{"compound": "Mo(CO)6 on hydroxylated β-Ga2O3(010) with 5.8 μ1-OH and 5.8 bridging OH per nm²", "system": "molecular adsorbate, areal density 0.73 nm⁻²", "method": "r2SCAN+rVV10", "Bader charge on the adsorbate (net, positive for electron loss) [e]": -0.01, "adsorbate-induced shift of the vacuum level [eV]": 0.01}
{"compound": "XeF2 on Si(100)-(2×1) bearing a NH2–H pair on every dimer in the same-side (non-alternating) arrangement along the row", "system": "molecular adsorbate, areal density 0.85 nm⁻²", "method": "r2SCAN+rVV10", "remark": "at best metastable, as a reacted form is lower in r2SCAN+rVV10", "Bader charge on the adsorbate (net, positive for electron loss) [e]": -0.04, "adsorbate-induced shift of the vacuum level [eV]": -0.05}
{"compound": "SiH3SiHSiH3 adsorbate on a CoSi(100) slab with Co/Si termination and 1.9 preadsorbed C5H5 per nm²", "system": "surface cell area 1.56 nm²", "method": "rev-vdW-DF2", "Bader charge on the adsorbate (net) [e]": -0.05, "ΔΦ_ads [eV]": 0.15, "harmonic ν_max of the adsorbate [1/cm]": 2108}
{"compound": "HfHF adsorbed on Hf/N-terminated HfN(100)", "method": "rev-vdW-DF2", "Bader charge on the adsorbate (net) [e]": -0.37, "change in work function due to adsorption of one adsorbate per 1.03 nm² [eV]": 0.17, "harmonic ν_max of the adsorbate [1/cm]": 1288}